formula; case; functional; remark; activation barrier from the adsorbed reactant [eV]; energy of the transition state relative to the gas-phase reactant [eV]
reaction Al(dmap)I2* → AlI2* + dmap* on Al/Cu-terminated η2-CuAl(001) (axes b < c < a); dmap: 1-dimethylamino-2-propoxide; rev-vdW-DF2; this method missed its lab check; 0.83; -1.58